r2SCAN+rVV10 gives orthorhombic Cs$_2$SbH [Pnma] a b-axis electron effective mass of 0.30 mₑ, an electron effective mass along c of 0.36 mₑ and an electron effective mass along a of 0.45 mₑ.